Crystal & Symmetry & Theory & Remark & Mixing energy relative to MgRh and MgAu in the Pm-3m structure [meV atom⁻¹] \\
\hline
AuMg2Rh & P4/mmm & PBEsol & doubtful: the cell and its end members may not have kept one structure & -47.08 \\